Relaxed structures from a DFT study of these cases:
- a 2-atom Bi cluster on Si(111), with one CH3 on each top Si atom
- a single Bi adatom on Si(111), with one CH3 on each top Si atom
- a 3-atom Bi cluster on Si(111), with one CH3 on each top Si atom
- a 4-atom Bi cluster on Si(111), with one CH3 on each top Si atom
- a 5-atom Bi cluster on Si(111), with one CH3 on each top Si atom
- a 6-atom Bi cluster on Si(111), with one CH3 on each top Si atom

They can include metastable forms and reference structures, such as a clean host or a free molecule. Learned potentials proposed many of the starting structures, and made any amorphous part.

A slab (Bi2C9H36Si54), relaxed in rev-vdW-DF2 with the first 27 atoms held:
101
Lattice="11.531 0 0 -5.7655 9.9861 0 0 0 29.4" pbc="T T F"
H 1.919 1.111 2
H 5.762 1.111 2
H 9.606 1.111 2
H -0.003 4.44 2
H 3.841 4.44 2
H 7.684 4.44 2
H -1.925 7.769 2
H 1.919 7.769 2
H 5.762 7.769 2
Si 1.919 1.111 3.496
Si 5.762 1.111 3.496
Si 9.606 1.111 3.496
Si -0.003 4.44 3.496
Si 3.841 4.44 3.496
Si 7.684 4.44 3.496
Si -1.925 7.769 3.496
Si 1.919 7.769 3.496
Si 5.762 7.769 3.496
Si 3.841 0.002 4.28
Si 7.684 0.002 4.28
Si 11.528 0.002 4.28
Si 1.919 3.33 4.28
Si 5.762 3.33 4.28
Si 9.606 3.33 4.28
Si -0.003 6.659 4.28
Si 3.841 6.659 4.28
Si 7.684 6.659 4.28
Si 3.84 0.002 6.636
Si 7.684 0.002 6.636
Si 11.528 0.003 6.636
Si 1.918 3.33 6.636
Si 5.762 3.331 6.636
Si 9.607 3.33 6.636
Si -0.004 6.659 6.636
Si 3.841 6.659 6.637
Si 7.684 6.659 6.636
Si -0.003 2.221 7.431
Si 3.84 2.221 7.427
Si 7.685 2.221 7.427
Si -1.925 5.549 7.428
Si 1.918 5.549 7.428
Si 5.762 5.55 7.429
Si -3.848 8.879 7.428
Si -0.004 8.878 7.426
Si 3.841 8.879 7.428
Si -0.003 2.222 9.79
Si 3.839 2.223 9.783
Si 7.686 2.223 9.783
Si -1.925 5.55 9.784
Si 1.918 5.55 9.784
Si 5.763 5.551 9.787
Si -3.848 8.88 9.785
Si -0.003 8.878 9.781
Si 3.842 8.88 9.785
Si 1.92 1.111 10.583
Si 5.762 1.113 10.569
Si 9.605 1.112 10.583
Si -0.003 4.442 10.582
Si 3.84 4.441 10.58
Si 7.684 4.441 10.581
Si -1.926 7.769 10.575
Si 1.92 7.77 10.575
Si 5.763 7.769 10.582
C 1.924 1.11 12.5
C 5.762 1.112 12.485
C 9.601 1.109 12.499
C -0.005 4.444 12.499
C 3.837 4.441 12.496
C 7.683 4.437 12.498
C -1.926 7.765 12.49
C 1.913 7.768 12.489
C 5.76 7.769 12.498
H 2.56 0.303 12.893
H 6.395 0.303 12.877
H 10.231 0.299 12.894
H 0.909 0.962 12.895
H 4.745 0.962 12.877
H 8.583 0.965 12.891
H 2.305 2.063 12.893
H 6.142 2.064 12.881
H 9.985 2.06 12.896
H 0.623 3.634 12.895
H 4.465 3.629 12.89
H 8.31 3.625 12.891
H -1.023 4.306 12.891
H 2.819 4.301 12.888
H 6.665 4.298 12.889
H 0.382 5.396 12.892
H 4.224 5.391 12.892
H 8.07 5.387 12.894
H -1.298 6.95 12.877
H 2.537 6.955 12.889
H 6.387 6.956 12.892
H -2.942 7.627 12.888
H 0.891 7.63 12.873
H 4.742 7.631 12.89
H -1.533 8.71 12.891
H 2.294 8.717 12.894
H 6.15 8.718 12.893
Bi -0.047 7.653 16.153
Bi 5.851 0.312 16.314

A slab (Bi2C9H36Si54), relaxed in PBEsol with the first 27 atoms held:
101
Lattice="11.531 0 0 -5.7655 9.9861 0 0 0 29.4" pbc="T T F"
H 1.919 1.111 2
H 5.762 1.111 2
H 9.606 1.111 2
H -0.003 4.44 2
H 3.841 4.44 2
H 7.684 4.44 2
H -1.925 7.769 2
H 1.919 7.769 2
H 5.762 7.769 2
Si 1.919 1.111 3.496
Si 5.762 1.111 3.496
Si 9.606 1.111 3.496
Si -0.003 4.44 3.496
Si 3.841 4.44 3.496
Si 7.684 4.44 3.496
Si -1.925 7.769 3.496
Si 1.919 7.769 3.496
Si 5.762 7.769 3.496
Si 3.841 0.002 4.28
Si 7.684 0.002 4.28
Si 11.528 0.002 4.28
Si 1.919 3.33 4.28
Si 5.762 3.33 4.28
Si 9.606 3.33 4.28
Si -0.003 6.659 4.28
Si 3.841 6.659 4.28
Si 7.684 6.659 4.28
Si 3.84 0.002 6.625
Si 7.684 0.002 6.625
Si 11.528 0.002 6.625
Si 1.919 3.33 6.625
Si 5.762 3.33 6.625
Si 9.606 3.33 6.625
Si -0.003 6.659 6.625
Si 3.84 6.659 6.625
Si 7.684 6.659 6.625
Si -0.003 2.221 7.406
Si 3.841 2.221 7.405
Si 7.684 2.221 7.405
Si -1.925 5.549 7.405
Si 1.919 5.549 7.405
Si 5.762 5.549 7.406
Si -3.847 8.878 7.405
Si -0.003 8.878 7.405
Si 3.84 8.878 7.405
Si -0.002 2.221 9.753
Si 3.84 2.221 9.752
Si 7.685 2.221 9.752
Si -1.924 5.548 9.752
Si 1.919 5.548 9.752
Si 5.763 5.549 9.752
Si -3.847 8.879 9.752
Si -0.002 8.879 9.751
Si 3.843 8.879 9.752
Si 1.919 1.111 10.54
Si 5.763 1.112 10.537
Si 9.607 1.112 10.54
Si -0.002 4.44 10.541
Si 3.841 4.44 10.54
Si 7.684 4.44 10.54
Si -1.925 7.768 10.536
Si 1.92 7.768 10.536
Si 5.763 7.768 10.54
C 1.92 1.112 12.446
C 5.763 1.113 12.443
C 9.605 1.111 12.446
C -0.005 4.44 12.447
C 3.838 4.441 12.445
C 7.683 4.44 12.445
C -1.925 7.769 12.443
C 1.916 7.768 12.443
C 5.763 7.769 12.445
H 2.569 0.313 12.838
H 6.419 0.319 12.835
H 10.258 0.316 12.839
H 0.904 0.949 12.838
H 4.749 0.94 12.836
H 8.59 0.943 12.836
H 2.287 2.073 12.838
H 6.122 2.077 12.837
H 9.966 2.074 12.839
H 0.636 3.635 12.84
H 4.486 3.642 12.839
H 8.331 3.641 12.839
H -1.023 4.286 12.836
H 2.821 4.277 12.835
H 6.666 4.278 12.836
H 0.37 5.397 12.842
H 4.204 5.402 12.839
H 8.05 5.401 12.839
H -1.271 6.974 12.836
H 2.563 6.972 12.843
H 6.415 6.974 12.839
H -2.939 7.603 12.838
H 0.896 7.603 12.827
H 4.747 7.602 12.836
H -1.56 8.733 12.834
H 2.276 8.732 12.837
H 6.124 8.732 12.838
Bi 0.074 8.728 15.885
Bi 0.639 7.769 18.265

A slab (Bi2C9H36Si54), relaxed in rev-vdW-DF2 with the first 27 atoms held:
101
Lattice="11.531 0 0 -5.7655 9.9861 0 0 0 29.4" pbc="T T F"
H 1.919 1.111 2
H 5.762 1.111 2
H 9.606 1.111 2
H -0.003 4.44 2
H 3.841 4.44 2
H 7.684 4.44 2
H -1.925 7.769 2
H 1.919 7.769 2
H 5.762 7.769 2
Si 1.919 1.111 3.496
Si 5.762 1.111 3.496
Si 9.606 1.111 3.496
Si -0.003 4.44 3.496
Si 3.841 4.44 3.496
Si 7.684 4.44 3.496
Si -1.925 7.769 3.496
Si 1.919 7.769 3.496
Si 5.762 7.769 3.496
Si 3.841 0.002 4.28
Si 7.684 0.002 4.28
Si 11.528 0.002 4.28
Si 1.919 3.33 4.28
Si 5.762 3.33 4.28
Si 9.606 3.33 4.28
Si -0.003 6.659 4.28
Si 3.841 6.659 4.28
Si 7.684 6.659 4.28
Si 3.84 0.002 6.636
Si 7.684 0.002 6.636
Si 11.527 0.003 6.636
Si 1.918 3.33 6.636
Si 5.762 3.331 6.637
Si 9.606 3.33 6.636
Si -0.004 6.659 6.636
Si 3.84 6.659 6.637
Si 7.684 6.659 6.637
Si -0.004 2.221 7.431
Si 3.84 2.221 7.429
Si 7.684 2.222 7.428
Si -1.925 5.549 7.428
Si 1.918 5.549 7.428
Si 5.762 5.55 7.43
Si -3.848 8.879 7.428
Si -0.004 8.879 7.427
Si 3.84 8.879 7.428
Si -0.004 2.222 9.79
Si 3.838 2.223 9.786
Si 7.685 2.222 9.785
Si -1.925 5.548 9.785
Si 1.918 5.548 9.785
Si 5.762 5.55 9.787
Si -3.849 8.88 9.785
Si -0.004 8.879 9.784
Si 3.842 8.88 9.786
Si 1.919 1.112 10.584
Si 5.761 1.114 10.575
Si 9.605 1.112 10.584
Si -0.004 4.441 10.585
Si 3.84 4.441 10.583
Si 7.683 4.441 10.583
Si -1.927 7.768 10.574
Si 1.92 7.769 10.574
Si 5.762 7.769 10.583
C 1.918 1.11 12.5
C 5.763 1.113 12.49
C 9.6 1.11 12.5
C -0.009 4.442 12.501
C 3.834 4.439 12.499
C 7.68 4.44 12.499
C -1.93 7.77 12.49
C 1.912 7.765 12.49
C 5.758 7.769 12.499
H 2.555 0.305 12.894
H 6.411 0.314 12.879
H 10.242 0.309 12.895
H 4.75 0.948 12.886
H 0.903 0.961 12.893
H 8.585 0.953 12.891
H 2.296 2.064 12.894
H 6.131 2.07 12.887
H 9.97 2.066 12.895
H 0.619 3.632 12.897
H 4.471 3.635 12.894
H 8.316 3.635 12.894
H -1.026 4.303 12.892
H 2.818 4.289 12.889
H 6.663 4.291 12.89
H 0.378 5.392 12.897
H 4.21 5.394 12.894
H 8.057 5.394 12.893
H -1.286 6.973 12.887
H 2.547 6.963 12.892
H 6.399 6.969 12.894
H -2.944 7.616 12.887
H 0.892 7.609 12.871
H 4.742 7.614 12.89
H -1.559 8.73 12.878
H 2.28 8.721 12.888
H 6.129 8.726 12.893
Bi 0.051 8.765 15.955
Bi 0.627 7.792 18.358

A slab (Bi3C9H36Si54, net moment 1 μB), relaxed in r2SCAN+rVV10 with the first 27 atoms held:
102
Lattice="11.531 0 0 -5.7655 9.9861 0 0 0 29.4" pbc="T T F"
H 1.919 1.111 2
H 5.762 1.111 2
H 9.606 1.111 2
H -0.003 4.44 2
H 3.841 4.44 2
H 7.684 4.44 2
H -1.925 7.769 2
H 1.919 7.769 2
H 5.762 7.769 2
Si 1.919 1.111 3.496
Si 5.762 1.111 3.496
Si 9.606 1.111 3.496
Si -0.003 4.44 3.496
Si 3.841 4.44 3.496
Si 7.684 4.44 3.496
Si -1.925 7.769 3.496
Si 1.919 7.769 3.496
Si 5.762 7.769 3.496
Si 3.841 0.002 4.28
Si 7.684 0.002 4.28
Si 11.528 0.002 4.28
Si 1.919 3.33 4.28
Si 5.762 3.33 4.28
Si 9.606 3.33 4.28
Si -0.003 6.659 4.28
Si 3.841 6.659 4.28
Si 7.684 6.659 4.28
Si 3.838 0.003 6.632
Si 7.681 0.003 6.631
Si 11.525 0.004 6.632
Si 1.916 3.332 6.633
Si 5.759 3.332 6.632
Si 9.603 3.331 6.632
Si -0.006 6.661 6.632
Si 3.838 6.661 6.632
Si 7.681 6.66 6.632
Si -0.008 2.224 7.426
Si 3.835 2.223 7.426
Si 7.679 2.223 7.425
Si -1.93 5.552 7.423
Si 1.913 5.552 7.425
Si 5.757 5.552 7.424
Si -3.852 8.882 7.423
Si -0.008 8.882 7.425
Si 3.835 8.881 7.424
Si -0.008 2.226 9.779
Si 3.835 2.224 9.778
Si 7.68 2.226 9.777
Si -1.928 5.554 9.775
Si 1.913 5.555 9.777
Si 5.758 5.555 9.776
Si -3.851 8.884 9.775
Si -0.005 8.885 9.778
Si 3.835 8.885 9.776
Si 1.911 1.116 10.576
Si 5.755 1.118 10.576
Si 9.599 1.117 10.575
Si -0.01 4.446 10.576
Si 3.832 4.445 10.569
Si 7.678 4.446 10.57
Si -1.93 7.775 10.567
Si 1.913 7.774 10.576
Si 5.754 7.776 10.569
C 1.905 1.11 12.483
C 5.747 1.116 12.482
C 9.593 1.116 12.481
C -0.017 4.447 12.482
C 3.827 4.447 12.475
C 7.669 4.441 12.474
C -1.946 7.769 12.473
C 1.904 7.773 12.482
C 5.748 7.774 12.473
H -2.966 7.65 12.845
H 2.519 0.296 12.873
H 6.377 0.315 12.873
H 10.211 0.307 12.873
H 0.892 0.982 12.869
H 4.737 0.971 12.867
H 8.581 0.986 12.869
H 2.298 2.049 12.877
H 6.124 2.063 12.874
H 9.983 2.058 12.871
H 0.59 3.629 12.873
H 4.449 3.641 12.868
H 8.288 3.633 12.869
H -1.031 4.329 12.87
H 2.817 4.317 12.867
H 6.656 4.304 12.855
H 0.385 5.383 12.872
H 4.219 5.392 12.859
H 8.048 5.383 12.875
H -1.346 6.948 12.87
H 2.521 6.963 12.875
H 6.371 6.967 12.864
H 0.892 7.643 12.867
H 4.739 7.635 12.865
H -1.548 8.704 12.872
H 2.295 8.714 12.873
H 6.135 8.715 12.869
Bi 5.61 5.376 15.938
Bi -3.638 7.343 16.034
Bi 6.317 6.742 18.348

A slab (Bi3C9H36Si54, net moment 1 μB), relaxed in r2SCAN+rVV10 with the first 27 atoms held:
102
Lattice="11.531 0 0 -5.7655 9.9861 0 0 0 29.4" pbc="T T F"
H 1.919 1.111 2
H 5.762 1.111 2
H 9.606 1.111 2
H -0.003 4.44 2
H 3.841 4.44 2
H 7.684 4.44 2
H -1.925 7.769 2
H 1.919 7.769 2
H 5.762 7.769 2
Si 1.919 1.111 3.496
Si 5.762 1.111 3.496
Si 9.606 1.111 3.496
Si -0.003 4.44 3.496
Si 3.841 4.44 3.496
Si 7.684 4.44 3.496
Si -1.925 7.769 3.496
Si 1.919 7.769 3.496
Si 5.762 7.769 3.496
Si 3.841 0.002 4.28
Si 7.684 0.002 4.28
Si 11.528 0.002 4.28
Si 1.919 3.33 4.28
Si 5.762 3.33 4.28
Si 9.606 3.33 4.28
Si -0.003 6.659 4.28
Si 3.841 6.659 4.28
Si 7.684 6.659 4.28
Si 3.838 0.003 6.632
Si 7.682 0.003 6.631
Si 11.525 0.004 6.633
Si 1.916 3.332 6.633
Si 5.76 3.332 6.632
Si 9.604 3.331 6.632
Si -0.006 6.661 6.632
Si 3.838 6.661 6.632
Si 7.681 6.661 6.632
Si -0.008 2.224 7.426
Si 3.836 2.223 7.425
Si 7.679 2.222 7.424
Si -1.929 5.552 7.423
Si 1.913 5.552 7.425
Si 5.757 5.552 7.424
Si -3.852 8.882 7.423
Si -0.007 8.882 7.425
Si 3.835 8.881 7.425
Si -0.008 2.226 9.78
Si 3.836 2.224 9.777
Si 7.68 2.224 9.775
Si -1.929 5.554 9.774
Si 1.913 5.555 9.777
Si 5.758 5.555 9.775
Si -3.851 8.884 9.775
Si -0.005 8.885 9.778
Si 3.836 8.884 9.778
Si 1.911 1.117 10.575
Si 5.756 1.118 10.575
Si 9.599 1.117 10.575
Si -0.012 4.447 10.576
Si 3.832 4.445 10.568
Si 7.678 4.444 10.567
Si -1.931 7.775 10.567
Si 1.913 7.774 10.576
Si 5.756 7.776 10.572
C 1.909 1.113 12.481
C 5.751 1.119 12.481
C 9.596 1.114 12.481
C -0.02 4.449 12.482
C 7.673 4.441 12.471
C 3.828 4.451 12.474
C -1.945 7.771 12.474
C 1.905 7.772 12.482
C 5.753 7.771 12.477
H -2.966 7.667 12.849
H 2.543 0.315 12.87
H 6.37 0.31 12.873
H 10.215 0.304 12.869
H 0.901 0.963 12.87
H 4.739 0.988 12.87
H 8.585 0.984 12.871
H 2.283 2.061 12.872
H 6.142 2.06 12.872
H 9.988 2.055 12.872
H 0.591 3.635 12.876
H 4.443 3.641 12.87
H 8.293 3.634 12.866
H -1.034 4.326 12.868
H 2.816 4.33 12.867
H 6.663 4.31 12.862
H 0.377 5.387 12.872
H 4.226 5.394 12.854
H 8.058 5.384 12.864
H -1.356 6.94 12.867
H 2.527 6.966 12.874
H 6.361 6.953 12.867
H 0.893 7.635 12.867
H 4.741 7.65 12.868
H -1.532 8.699 12.873
H 2.29 8.715 12.874
H 6.156 8.705 12.874
Bi 5.45 5.498 15.962
Bi -3.33 6.732 16.021
Bi 6.71 6.248 18.418

A slab (Bi3C9H36Si54, net moment 1 μB), relaxed in r2SCAN+rVV10 with the first 27 atoms held:
102
Lattice="11.531 0 0 -5.7655 9.9861 0 0 0 29.4" pbc="T T F"
H 1.919 1.111 2
H 5.762 1.111 2
H 9.606 1.111 2
H -0.003 4.44 2
H 3.841 4.44 2
H 7.684 4.44 2
H -1.925 7.769 2
H 1.919 7.769 2
H 5.762 7.769 2
Si 1.919 1.111 3.496
Si 5.762 1.111 3.496
Si 9.606 1.111 3.496
Si -0.003 4.44 3.496
Si 3.841 4.44 3.496
Si 7.684 4.44 3.496
Si -1.925 7.769 3.496
Si 1.919 7.769 3.496
Si 5.762 7.769 3.496
Si 3.841 0.002 4.28
Si 7.684 0.002 4.28
Si 11.528 0.002 4.28
Si 1.919 3.33 4.28
Si 5.762 3.33 4.28
Si 9.606 3.33 4.28
Si -0.003 6.659 4.28
Si 3.841 6.659 4.28
Si 7.684 6.659 4.28
Si 3.838 0.002 6.628
Si 7.683 0.002 6.629
Si 11.529 0.002 6.628
Si 1.918 3.329 6.628
Si 5.762 3.33 6.63
Si 9.605 3.33 6.63
Si -0.004 6.659 6.628
Si 3.841 6.659 6.628
Si 7.683 6.66 6.629
Si -0.004 2.22 7.413
Si 3.84 2.22 7.414
Si 7.683 2.221 7.415
Si -1.926 5.55 7.412
Si 1.919 5.548 7.408
Si 5.762 5.55 7.413
Si -3.848 8.878 7.415
Si -0.005 8.879 7.409
Si 3.841 8.879 7.409
Si -0.005 2.22 9.763
Si 3.84 2.221 9.764
Si 7.683 2.221 9.766
Si 1.919 5.549 9.756
Si -1.928 5.551 9.763
Si 5.762 5.55 9.764
Si -3.848 8.879 9.767
Si -0.007 8.881 9.757
Si 3.843 8.881 9.758
Si -0.004 4.441 10.544
Si 3.839 4.441 10.55
Si 1.918 7.772 10.531
Si 1.918 1.113 10.555
Si 5.761 1.11 10.555
Si 9.604 1.111 10.554
Si 7.683 4.44 10.555
Si -1.925 7.769 10.553
Si 5.76 7.769 10.554
C 1.916 7.771 12.433
C 1.915 1.114 12.462
C 5.758 1.104 12.462
C 9.602 1.108 12.461
C 0.002 4.444 12.451
C 3.832 4.439 12.455
C 7.682 4.442 12.461
C -1.922 7.769 12.46
C 5.752 7.766 12.46
H 4.745 0.978 12.849
H 0.615 3.626 12.836
H 2.818 4.316 12.84
H 0.409 5.382 12.836
H 2.528 6.956 12.825
H 0.904 7.642 12.824
H 4.739 7.631 12.846
H -1.519 8.706 12.85
H 2.312 8.707 12.833
H 2.525 0.299 12.855
H 6.371 0.29 12.853
H 10.217 0.296 12.852
H 0.902 0.992 12.85
H 8.591 0.979 12.85
H 6.153 2.042 12.857
H 9.996 2.047 12.854
H 2.314 2.052 12.854
H 4.441 3.625 12.853
H 8.296 3.628 12.853
H -1.007 4.327 12.852
H 6.67 4.317 12.851
H 4.223 5.377 12.855
H 8.079 5.38 12.852
H -1.309 6.955 12.853
H 6.37 6.957 12.853
H -2.933 7.647 12.854
H 6.139 8.707 12.856
Bi 1.31 4.883 16.059
Bi 3.29 6.949 16.051
Bi 0.337 7.576 16.087

A slab (Bi3C9H36Si54, net moment 1 μB), relaxed in r2SCAN+rVV10 with the first 27 atoms held:
102
Lattice="11.531 0 0 -5.7655 9.9861 0 0 0 29.4" pbc="T T F"
H 1.919 1.111 2
H 5.762 1.111 2
H 9.606 1.111 2
H -0.003 4.44 2
H 3.841 4.44 2
H 7.684 4.44 2
H -1.925 7.769 2
H 1.919 7.769 2
H 5.762 7.769 2
Si 1.919 1.111 3.496
Si 5.762 1.111 3.496
Si 9.606 1.111 3.496
Si -0.003 4.44 3.496
Si 3.841 4.44 3.496
Si 7.684 4.44 3.496
Si -1.925 7.769 3.496
Si 1.919 7.769 3.496
Si 5.762 7.769 3.496
Si 3.841 0.002 4.28
Si 7.684 0.002 4.28
Si 11.528 0.002 4.28
Si 1.919 3.33 4.28
Si 5.762 3.33 4.28
Si 9.606 3.33 4.28
Si -0.003 6.659 4.28
Si 3.841 6.659 4.28
Si 7.684 6.659 4.28
Si 3.84 0.002 6.63
Si 7.683 0.002 6.63
Si 11.527 0.001 6.628
Si 1.919 3.331 6.628
Si 5.761 3.332 6.629
Si 9.605 3.331 6.628
Si -0.004 6.66 6.629
Si 3.841 6.661 6.628
Si 7.682 6.66 6.628
Si -0.003 2.22 7.407
Si 3.84 2.221 7.413
Si 7.683 2.221 7.411
Si -1.927 5.551 7.408
Si 1.92 5.552 7.407
Si 5.761 5.55 7.414
Si -3.847 8.878 7.413
Si -0.004 8.879 7.414
Si 3.84 8.879 7.414
Si -0.003 2.218 9.754
Si 3.84 2.22 9.764
Si 7.682 2.221 9.761
Si -1.928 5.55 9.757
Si 5.76 5.548 9.766
Si 1.922 5.552 9.755
Si -3.848 8.875 9.764
Si -0.005 8.877 9.765
Si 3.839 8.876 9.765
Si 1.917 1.109 10.547
Si 9.605 1.112 10.544
Si -0.001 4.441 10.528
Si 5.761 1.111 10.553
Si 3.838 4.439 10.554
Si 7.684 4.44 10.551
Si -1.926 7.766 10.553
Si 1.916 7.767 10.554
Si 5.761 7.768 10.554
C -0.001 4.452 12.429
C 1.91 1.119 12.453
C 5.759 1.116 12.46
C 9.603 1.134 12.453
C 3.829 4.442 12.461
C 7.686 4.444 12.458
C -1.928 7.764 12.461
C 1.915 7.77 12.461
C 5.759 7.775 12.461
H 1.499 2.057 12.833
H 5.351 2.052 12.846
H 9.189 2.078 12.816
H -0.605 3.637 12.831
H 1.01 4.344 12.828
H -0.413 5.388 12.812
H 3.414 5.375 12.847
H 7.27 5.375 12.847
H 1.509 8.708 12.846
H 5.353 8.713 12.847
H 1.302 0.305 12.851
H 5.154 0.298 12.854
H 8.998 0.32 12.858
H 2.921 1.011 12.852
H 6.772 1.005 12.853
H 10.614 1.036 12.853
H 3.226 3.621 12.853
H 7.088 3.62 12.854
H 4.841 4.336 12.858
H 8.698 4.343 12.853
H -2.525 6.938 12.852
H 1.309 6.954 12.859
H 5.151 6.959 12.856
H -0.915 7.659 12.853
H 2.927 7.658 12.854
H 6.771 7.662 12.855
H -2.345 8.694 12.851
Bi 9.487 2.439 16.11
Bi 0.772 2.956 16.072
Bi -1.258 5.191 16.083

A slab (Bi3C9H36Si54, net moment 1 μB), relaxed in r2SCAN+rVV10 with the first 27 atoms held:
102
Lattice="11.531 0 0 -5.7655 9.9861 0 0 0 29.4" pbc="T T F"
H 1.919 1.111 2
H 5.762 1.111 2
H 9.606 1.111 2
H -0.003 4.44 2
H 3.841 4.44 2
H 7.684 4.44 2
H -1.925 7.769 2
H 1.919 7.769 2
H 5.762 7.769 2
Si 1.919 1.111 3.496
Si 5.762 1.111 3.496
Si 9.606 1.111 3.496
Si -0.003 4.44 3.496
Si 3.841 4.44 3.496
Si 7.684 4.44 3.496
Si -1.925 7.769 3.496
Si 1.919 7.769 3.496
Si 5.762 7.769 3.496
Si 3.841 0.002 4.28
Si 7.684 0.002 4.28
Si 11.528 0.002 4.28
Si 1.919 3.33 4.28
Si 5.762 3.33 4.28
Si 9.606 3.33 4.28
Si -0.003 6.659 4.28
Si 3.841 6.659 4.28
Si 7.684 6.659 4.28
Si 3.84 0.002 6.627
Si 7.683 0.002 6.626
Si 11.527 0.001 6.626
Si 1.918 3.33 6.627
Si 5.761 3.33 6.625
Si 9.605 3.33 6.626
Si -0.004 6.659 6.627
Si 3.84 6.658 6.627
Si 7.684 6.659 6.627
Si -0.004 2.221 7.41
Si 3.84 2.221 7.411
Si 7.683 2.221 7.411
Si -1.925 5.549 7.411
Si 1.918 5.549 7.412
Si 5.762 5.548 7.41
Si -3.847 8.878 7.411
Si -0.003 8.878 7.412
Si 3.839 8.877 7.409
Si -0.003 2.223 9.756
Si 3.84 2.222 9.758
Si 7.682 2.223 9.759
Si -1.924 5.548 9.759
Si 5.762 5.548 9.756
Si 1.919 5.55 9.76
Si -3.847 8.879 9.758
Si -0.002 8.879 9.759
Si 3.84 8.879 9.755
Si 1.919 1.113 10.546
Si 9.605 1.112 10.541
Si -1.924 7.768 10.543
Si 5.762 7.767 10.541
Si 5.761 1.112 10.55
Si -0.002 4.439 10.55
Si 3.842 4.44 10.55
Si 7.685 4.441 10.55
Si 1.92 7.769 10.551
C 9.608 1.105 12.447
C 5.758 7.761 12.445
C 1.915 1.114 12.451
C 5.759 1.116 12.457
C 0 4.434 12.458
C 3.844 4.44 12.457
C 7.69 4.439 12.457
C -1.925 7.774 12.45
C 1.918 7.769 12.458
H 1.293 0.307 12.844
H 8.995 0.289 12.836
H 2.924 0.98 12.846
H 6.77 0.99 12.85
H 10.623 0.976 12.829
H 9.216 2.042 12.847
H 1.525 2.055 12.845
H 5.364 2.056 12.845
H -0.59 3.601 12.846
H 3.252 3.61 12.848
H 7.075 3.627 12.849
H 1.015 4.335 12.847
H 4.859 4.342 12.847
H 8.703 4.31 12.843
H 3.423 5.367 12.849
H 1.322 6.941 12.847
H -2.551 6.971 12.845
H 5.131 6.958 12.838
H -0.917 7.643 12.846
H 6.768 7.62 12.837
H -2.316 8.72 12.829
H 1.497 8.697 12.849
H 5.381 8.705 12.841
H 5.143 0.305 12.851
H -0.424 5.359 12.853
H 7.297 5.377 12.852
H 2.932 7.668 12.853
Bi -3.736 8.832 15.891
Bi 10.795 0.045 16.024
Bi 6.313 8.929 18.339

A slab (Bi3C9H36Si54, net moment 1 μB), relaxed in r2SCAN+rVV10 with the first 27 atoms held:
102
Lattice="11.531 0 0 -5.7655 9.9861 0 0 0 29.4" pbc="T T F"
H 1.919 1.111 2
H 5.762 1.111 2
H 9.606 1.111 2
H -0.003 4.44 2
H 3.841 4.44 2
H 7.684 4.44 2
H -1.925 7.769 2
H 1.919 7.769 2
H 5.762 7.769 2
Si 1.919 1.111 3.496
Si 5.762 1.111 3.496
Si 9.606 1.111 3.496
Si -0.003 4.44 3.496
Si 3.841 4.44 3.496
Si 7.684 4.44 3.496
Si -1.925 7.769 3.496
Si 1.919 7.769 3.496
Si 5.762 7.769 3.496
Si 3.841 0.002 4.28
Si 7.684 0.002 4.28
Si 11.528 0.002 4.28
Si 1.919 3.33 4.28
Si 5.762 3.33 4.28
Si 9.606 3.33 4.28
Si -0.003 6.659 4.28
Si 3.841 6.659 4.28
Si 7.684 6.659 4.28
Si 3.84 0.002 6.629
Si 7.683 0.002 6.628
Si 11.527 0.002 6.629
Si 1.918 3.33 6.629
Si 5.762 3.33 6.629
Si 9.606 3.33 6.629
Si -0.003 6.659 6.629
Si 3.84 6.659 6.629
Si 7.684 6.659 6.629
Si -0.004 2.221 7.414
Si 3.84 2.22 7.413
Si 7.683 2.22 7.412
Si -1.925 5.549 7.41
Si 1.918 5.55 7.412
Si 5.762 5.549 7.411
Si -3.848 8.879 7.41
Si -0.003 8.879 7.412
Si 3.839 8.879 7.411
Si -0.004 2.221 9.764
Si 3.839 2.219 9.763
Si 7.684 2.221 9.762
Si -1.924 5.549 9.759
Si 5.762 5.55 9.76
Si 1.917 5.55 9.762
Si -3.847 8.879 9.76
Si -0.001 8.88 9.763
Si 3.839 8.88 9.761
Si 3.839 4.44 10.546
Si 7.685 4.44 10.546
Si -1.924 7.769 10.544
Si 5.761 7.77 10.546
Si 1.918 1.11 10.553
Si 5.762 1.113 10.553
Si 9.605 1.112 10.552
Si -0.004 4.44 10.553
Si 1.919 7.769 10.553
C 1.915 1.106 12.46
C 5.757 1.112 12.459
C 9.603 1.112 12.458
C -0.008 4.443 12.459
C 3.838 4.444 12.453
C 7.679 4.436 12.451
C -1.937 7.764 12.45
C 1.915 7.769 12.459
C 5.758 7.77 12.45
H 0.903 0.982 12.848
H 4.746 0.973 12.845
H 8.591 0.986 12.847
H 9.998 2.051 12.85
H 4.457 3.636 12.847
H 8.294 3.627 12.848
H -1.021 4.327 12.848
H 2.828 4.318 12.847
H 6.665 4.303 12.833
H 0.397 5.378 12.85
H 4.233 5.388 12.836
H -1.338 6.942 12.848
H 6.376 6.959 12.843
H -2.957 7.646 12.822
H 0.902 7.643 12.846
H 4.748 7.637 12.844
H 6.151 8.708 12.847
H 2.526 0.29 12.851
H 6.38 0.307 12.852
H 10.217 0.3 12.851
H 2.314 2.043 12.854
H 6.14 2.055 12.852
H 0.598 3.624 12.853
H 8.06 5.377 12.853
H 2.529 6.957 12.854
H -1.539 8.698 12.851
H 2.309 8.708 12.851
Bi 5.622 5.392 15.909
Bi -3.62 7.353 16.008
Bi 6.308 6.785 18.314
